{"formula": "W2N", "sg": "Pnnm", "xc": "rev-vdW-DF2", "remark": "doubtful: it includes the strain energy of another functional's geometry", "energy of formation [eV/atom]": -0.16, "experiment": "W2N (Fm-3m): formation enthalpy -17.2 kcal/mol (298 K)"}
{"formula": "trigonal Zr₃S₄Te₂", "sg": "P3m1", "xc": "rVV10", "lowest optical phonon at the zone centre (negative if imaginary) [cm⁻¹]": 20.25}
{"formula": "CaNiZn", "sg": "Imma", "xc": "PBEsol+DMFT", "largest lasting moment of a d shell in the paramagnet [μB]": 0.053, "largest instantaneous moment of a d shell [μB]": 0.912, "mass enhancement of the quasiparticles": 1.156}
{"formula": "trigonal FeMo₃Al₂", "sg": "P3m1", "xc": "LAK", "remark": "not the ground state; doubtful: it includes the strain energy of another functional's geometry", "energy of formation [eV/atom]": -0.09}
{"formula": "MnPtAg", "sg": "I4mm", "xc": "PBEsol", "net moment [μB/atom]": 1.36}
{"formula": "hexagonal HfMoS₂Te₂", "sg": "P6̄m2", "xc": "vdW-DF2", "lowest optical phonon at the zone centre (negative if imaginary) [cm⁻¹]": 16.88}
{"formula": "rhombohedral MgZnO₂", "sg": "R3̄m", "xc": "r²SCAN", "energy relative to the P4/mmm structure [meV/atom]": 1.84}
{"formula": "cubic LiTaPtZn", "sg": "F4̄3m", "xc": "rSCAN", "volume [Å³/atom]": 14.5}
{"formula": "tetragonal NbTi₂Ru", "sg": "P4/mmm", "xc": "PBEsol", "elastic Debye temperature [K]": 396.5}
{"formula": "Co2CuAl5", "sg": "Pm", "xc": "optB88-vdW", "calculated band gap [eV]": 0.00}
{"formula": "trigonal VTiSn₂C₄", "sg": "P3m1", "case": "at the lattice parameters of HfTiSn₂C₄", "xc": "r²SCAN", "density of states within about 0.2 eV of the Fermi level [states/eV per atom]": 0.380}
{"formula": "triclinic InFeF₆", "sg": "P1̄", "case": "-1% strain applied along the [112̄0] axis", "xc": "HSE06", "remark": "doubtful: two programs disagree under PBEsol", "lattice constant a [Å]": 5.416, "lattice constant b [Å]": 5.440}